Computed values

[r2SCAN + spin-orbit coupling] LaBO₃ (lanthanum orthoborate) in Cmcm: VB spin splitting = 0.00 meV, VB spin-splitting coefficient α = 0.00 eV Å, spin splitting ΔCB = 0.00 meV, conduction band spin splitting parameter αc = 0.00 eV Å
[r2SCAN + spin-orbit coupling] K₂SrCd₂Se₄ in C2/m: VB spin splitting = 0.00 meV, VB spin-splitting coefficient α = 0.00 eV Å, spin splitting ΔCB = 0.00 meV, conduction band spin splitting parameter αc = 0.00 eV Å
[r2SCAN + spin-orbit coupling] SrPb₄Se₅ in Immm: VB spin splitting = 0.00 meV, VB spin-splitting coefficient α = 0.00 eV Å, spin splitting ΔCB = 0.00 meV, conduction band spin splitting parameter αc = 0.00 eV Å
[r2SCAN + spin-orbit coupling] Ba₂GeAsN in P2₁/m: VB spin splitting = 0.00 meV, VB spin-splitting coefficient α = 0.00 eV Å, spin splitting ΔCB = 0.00 meV, conduction band spin splitting parameter αc = 0.00 eV Å
[r2SCAN + spin-orbit coupling] RaPb₂Br₆ in P3̄1m: VB spin splitting = 0.00 meV, VB spin-splitting coefficient α = 0.00 eV Å, spin splitting ΔCB = 0.00 meV, conduction band spin splitting parameter αc = 0.00 eV Å
[r2SCAN + spin-orbit coupling] KTl₃Cr₂O₈ in P3̄m1: VB spin splitting = 0.00 meV, VB spin-splitting coefficient α = 0.00 eV Å, spin splitting ΔCB = 0.00 meV, conduction band spin splitting parameter αc = 0.00 eV Å
[r2SCAN + spin-orbit coupling] Rb3PbZn2F9 in P-3m1: VB spin splitting = 0.00 meV, VB spin-splitting coefficient α = 0.00 eV Å, spin splitting ΔCB = 0.00 meV, conduction band spin splitting parameter αc = 0.00 eV Å
[r2SCAN + spin-orbit coupling] Na₃PO₄·3H₂O in R3: VB spin splitting = 0.00 meV, spin splitting ΔCB = 0.00 meV